Ti2NbIn2 [C2/m] by DFT (r2SCAN) → Ti 3d partial density of states at the Fermi level per eV per Ti atom 1.05, Nb 4d partial density of states at the Fermi level per eV per Nb atom 0.69, In 5s partial density of states at the Fermi level per eV per In atom 0.036, In 5p partial density of states at the Fermi level per eV per In atom 0.28
VIrSi [Pnma] by DFT (r2SCAN) → V 3d partial density of states at the Fermi level per eV per V atom 0.13, Ir 5d partial density of states at the Fermi level per eV per Ir atom 0.038, Si 3p partial density of states at the Fermi level per eV per Si atom 0.019
orthorhombic Sc3RuC3 [Cmcm] by DFT (r2SCAN) → Sc 3d partial density of states at the Fermi level per eV per Sc atom 0.66, Ru 4d partial density of states at the Fermi level per eV per Ru atom 1.18, C 2p partial density of states at the Fermi level per eV per C atom 0.34
tetragonal Cr2Pd9In [P4/mmm] by DFT (r2SCAN) → Cr 3d partial density of states at the Fermi level per eV per Cr atom 1.47, Pd 4d partial density of states at the Fermi level per eV per Pd atom 0.94, In 5s partial density of states at the Fermi level per eV per In atom 0.12, In 5p partial density of states at the Fermi level per eV per In atom 0.16
trigonal Hf4Bi2SbAs [P-3m1] by DFT (r2SCAN) → Hf 5d partial density of states at the Fermi level per eV per Hf atom 0.51, Bi 6s partial density of states at the Fermi level per eV per Bi atom 0.005, Bi 6p partial density of states at the Fermi level per eV per Bi atom 0.045, Sb 5s partial density of states at the Fermi level per eV per Sb atom 0.001, Sb 5p partial density of states at the Fermi level per eV per Sb atom 0.030, As 4s partial density of states at the Fermi level per eV per As atom 0.002
orthorhombic Y2Ni3 [Immm] by DFT (r2SCAN) → Y 4d partial density of states at the Fermi level per eV per Y atom 0.87, Ni 3d partial density of states at the Fermi level per eV per Ni atom 0.77
tetragonal La2MnSb4 [P-4m2] by r2SCAN+rVV10 → La 5d partial density of states at the Fermi level per eV per La atom 0.22, La 4f partial density of states at the Fermi level per eV per La atom 0.087, Mn 3d partial density of states at the Fermi level per eV per Mn atom 0.14, Sb 5s partial density of states at the Fermi level per eV per Sb atom 0.028, Sb 5p partial density of states at the Fermi level per eV per Sb atom 0.33
orthorhombic Sc3AgO [Cmcm] by DFT (r2SCAN) → Sc 3d partial density of states at the Fermi level per eV per Sc atom 1.09, Ag 4d partial density of states at the Fermi level per eV per Ag atom 0.081, O 2p partial density of states at the Fermi level per eV per O atom 0.036
monoclinic La2PdCu [P21/m] by DFT (r2SCAN) → La 5d partial density of states at the Fermi level per eV per La atom 1.26, La 4f partial density of states at the Fermi level per eV per La atom 0.12, Pd 4d partial density of states at the Fermi level per eV per Pd atom 0.14, Cu 3d partial density of states at the Fermi level per eV per Cu atom 0.075
Pt3Ge2 [Cmcm] by DFT (r2SCAN) → Pt 5d partial density of states at the Fermi level per eV per Pt atom 0.30, Ge 4s partial density of states at the Fermi level per eV per Ge atom 0.084, Ge 4p partial density of states at the Fermi level per eV per Ge atom 0.28
monoclinic titanium monoxide [Cm] by r2SCAN+U → Ti 3d partial density of states at the Fermi level per eV per Ti atom 0.19, O 2p partial density of states at the Fermi level per eV per O atom 0.018
tetragonal LaPd2Si3 [I4/mmm] by DFT (r2SCAN) → La 5d partial density of states at the Fermi level per eV per La atom 0.76, La 4f partial density of states at the Fermi level per eV per La atom 0.097, Pd 4d partial density of states at the Fermi level per eV per Pd atom 0.27, Si 3p partial density of states at the Fermi level per eV per Si atom 0.38